When WAl₁₂ [Im3̄] (at 300 K) is calculated with r2SCAN (remark: metallic, and in good metals electrons carry most of the heat; the lattice part leaves out scattering by electrons, so may be too high), the Wiedemann–Franz estimate of κe at T = 300 K is 31 W/mK, the κ_lat is 5.2 W/mK, the phonon thermal conductivity of the isotopically pure crystal is 5.2 W/mK, the κL at 100 nm grain size is 3.8 W/mK, the lattice thermal diffusivity αL is 2.3 mm²/s, the constant-volume heat capacity is 2.25 MJ/(m³ K) and the heat-capacity-weighted phonon–phonon linewidth in per cent of frequency is 1.4.